Compound	Symmetry	Case	Method	Result
Sc2LaSi	Cmcm	-	GGA-PBEsol	density of states within about 0.4 eV of the Fermi level 1.337 states/eV per atom
CoNb3	Pm-3n	-	r²SCAN-L	density of states within about 0.4 eV of the Fermi level 1.018 states/eV per atom
GaAlZnCoSc4	R-3m	(2+2) SL	BEEF-vdW	density of states within about 0.4 eV of the Fermi level 0.556 states/eV per atom; spin polarisation near the Fermi level 9.49 %; largest spin moment on one atom 1.130 μB
RhNiAu2O4	R-3m	(1+1) SL	r²SCAN-L	density of states within about 0.4 eV of the Fermi level 0.334 states/eV per atom; spin polarisation near the Fermi level 60.08 %; largest spin moment on one atom 1.043 μB